Calculations on TiVS2 in P-31m with WC (remark: doubtful: it includes the strain energy of another functional's geometry) yield a mixing enthalpy with respect to P63/mmc TiS and P63/mmc VS of 12.39 meV per atom.